Simulation summary

When ZrTa2Rh9 (P-3m1) (+2% uniaxial strain along [11-20]) is calculated with PET-OMat-S (machine-learned potential), the V/N is 15.1 A^3/atom. We ran DFT (LDA) on SrSnTe2 (strontium tin telluride) (Cm) and found that its V/N is 33.2 A^3/atom. When Cd5Sn3Se8 (R-3m) is calculated with DFT-r2SCAN, the lattice constant a is 8.236 angstrom, the unit-cell parameter c is 20.07 angstrom, the crystallographic density Dx is 6.547 g cm⁻³, the average nearest-neighbor distance is 2.876 angstrom, the shortest bond length from Se to its first coordination sphere is 2.844 angstrom and the maximum distance from Se to its first-shell neighbors is 2.972 angstrom. When Al4S4TeSe (Cm) is calculated with r2SCAN+D3(BJ), the directional harmonic mean hole mass ⟨1/mh*⟩⁻¹ is 0.398 m_0, the maximum zone-centre vibrational frequency of the computational cell is 492.4 1/cm and the ΔE_mix vs. C2/m Al2S2Se and C2/m Al2S2Te is 4.677 meV atom⁻¹.